When C26H26Br2N2Te3 (P-1, #2) is calculated with OFR2 (remark: doubtful: it includes the strain energy of another functional's geometry), the energy of formation is 0.0 eV/atom.
When Cu6GaSb (Pmm2, #25) (pressure: 5 GPa) is calculated with DFT-r2SCAN, the longest distance from Ga to its first shell of neighbours is 2.703 Å and the change in volume is -3.569 %.
When Cu6Si2O7 (P2/c, #13) is calculated with HSEsol, the theoretical band gap is 1.5 eV.
When YAlO3 perovskite ((100) biaxial strain, ε = +1%) is calculated with DFT-r2SCAN, the theoretical band gap is 6.2 eV.
We ran MS-PBEl on PtNi2In (I-4m2, #119) and found that its energy of formation is -0.2 eV/atom.
We ran rVV10 on TiCr2AlC2 (P63/mmc, #194) and found that its density of states within about 0.4 eV of the Fermi level is 0.677 states/eV per atom, its spin polarisation near the Fermi level is 16.60 % and its largest spin moment on one atom is 0.751 μB.
We ran rSCAN on CaBF5 (Pmn21, #31) and found that its theoretical smallest direct gap is 8.658 eV.
We ran DFT-r2SCAN on KInTe (Cmcm) and found that its energy of formation is -0.9 eV/atom.
When a 2D slab of CrSe2 is calculated with DFT (LDA) (remark: not the ground state), the lowest optical phonon at the zone centre (negative if imaginary) is 146.6 cm⁻¹.
When Pd5Ni2Si2Ge2 (P3m1) is calculated with MACE-MPA-0 (machine-learned potential), the elastic constant C11 is 199.8 GPa, the elastic constant C12 is 136.8 GPa, the elastic constant C13 is 112.1 GPa, the elastic constant C33 is 128.2 GPa and the elastic constant C44 is -39.74 GPa.
We ran r2SCAN+rVV10+SOC on CCl3F3Si (C2/m, #12) (remark: doubtful) and found that its hole mass (harmonic mean over directions) is 2.566 m_e.
When Bi3Te2S2 (C2/m) is calculated with DFT-r2SCAN, the energy of formation is -0.2 eV/atom.